Ru2CuAl3 (P4/nmm) by HSE06 (remark: doubtful: it includes the strain energy of another functional's geometry) => ΔE_f -0.71 eV/atom
Os3O6BrCl5 (Fmm2) by MACE-MPA-0 (machine-learned potential) (remark: doubtful: it includes the strain energy of another functional's geometry) => ΔE_f -0.89 eV/atom
LiMgCl2Br (P21/m) by PBEsol => ΔE_f -1.82 eV/atom
MnIr5 (Cmmm) by SevenNet-l3i5 (machine-learned potential) => ΔE_f -0.11 eV/atom
Hf5CN4 (I4/mmm) by r2SCAN => ΔE_f -1.76 eV/atom
U2Fe2Sn (P4/mbm) by LDA (remark: doubtful: it includes the strain energy of another functional's geometry) => ΔE_f -0.18 eV/atom
V5Ru (Cmmm) by AM05 (remark: doubtful: it includes the strain energy of another functional's geometry) => ΔE_f -0.20 eV/atom
Na2TiF6 (P-31m) by MS1 => ΔE_f -3.23 eV/atom
Ba3Mg6CuAg2In3 (Fmm2) by PBEsol => ΔE_f -0.22 eV/atom
FeAuSb4 (P21/c) by SCAN+rVV10 (remark: doubtful: it includes the strain energy of another functional's geometry) => ΔE_f -0.04 eV/atom
MnFe2Co4Pd2 (P3m1) by vdW-DF-C09 (remark: doubtful: it includes the strain energy of another functional's geometry) => ΔE_f 0.12 eV/atom
Pd6InSb (P-6m2) by MS1 => ΔE_f -0.45 eV/atom
Fe5Co3Ni2 (C2/m) by r2SCAN => ΔE_f -0.12 eV/atom
RuIr4Co3 (P4/mmm) by PBEsol => ΔE_f 0.02 eV/atom
SrCa4S5 (C2/m) by PBEsol => ΔE_f -2.21 eV/atom
SbH4I (P4/nmm) by LAK (remark: doubtful: it includes the strain energy of another functional's geometry) => ΔE_f 0.08 eV/atom
Ac2SiBr2 (P-3m1) by N12 (remark: doubtful: it includes the strain energy of another functional's geometry) => ΔE_f -1.33 eV/atom
Cu2ZnIn2SeS4 (Cm) by MACE-MPA-0 (machine-learned potential) => ΔE_f -0.53 eV/atom
SrTl2O2 (R-3m), 2D sheet, 1-layer slab by vdW-DF-cx => ΔE_f -1.64 eV/atom
Ti3WCo2 (P4/mmm) by r2SCAN => ΔE_f -0.18 eV/atom
Sc8P4SeS3 (Fmm2) by r2SCAN+rVV10 (remark: doubtful: it includes the strain energy of another functional's geometry) => ΔE_f -2.00 eV/atom
Y6CoCu5 (Immm) by MACE-MPA-0 (machine-learned potential) => ΔE_f -0.22 eV/atom
Cr3Pd2 (I4/mmm) by PBEsol => ΔE_f 0.07 eV/atom
CdHg3S3Se (Amm2) by PET-OMat-S+D3(BJ) (machine-learned potential) => ΔE_f -0.29 eV/atom
CsCuBr3 (I4/mmm) by TM (remark: doubtful: it includes the strain energy of another functional's geometry) => ΔE_f -1.13 eV/atom
Ba3RuO5 (Immm) by PBEsol => ΔE_f -2.27 eV/atom
MnFe3Co2 (Cmmm) by HSE06 (remark: doubtful: it includes the strain energy of another functional's geometry) => ΔE_f -0.15 eV/atom
In2BiSbO8 (Immm) by PBEsol => ΔE_f -1.41 eV/atom
InGa3AlP3As2 (C222) by HSE06 => ΔE_f -0.48 eV/atom
La2Pt3NiIn2 (P3m1) by r2SCAN => ΔE_f -0.86 eV/atom
YbAl2Si2 (P-3m1) by r2SCAN+SOC (remark: doubtful: it includes the strain energy of another functional's geometry) => ΔE_f -0.41 eV/atom
TiPt2Al (P4/mmm) by r2SCAN+SOC (remark: doubtful: it includes the strain energy of another functional's geometry) => ΔE_f -1.00 eV/atom